Calculated properties

Task: estimate the DFT-r2SCAN result for Ca₃NiAu (space group C2/m, no. 12).
Answer: total DOS at the Fermi energy calculated with SOC 0.68 per eV per atom

Task: estimate the r2SCAN+rVV10 result for ZnSn₄Sb₅ (space group R3m, no. 160).
Answer: total DOS at the Fermi energy calculated with SOC 0.27 per eV per atom

Task: estimate the DFT-r2SCAN result for TaFeGe (space group Pnma, no. 62).
Answer: total DOS at the Fermi energy calculated with SOC 0.44 per eV per atom

Task: estimate the DFT-r2SCAN result for Pd₃Sn₄ (space group C2/m, no. 12).
Answer: total DOS at the Fermi energy calculated with SOC 0.32 per eV per atom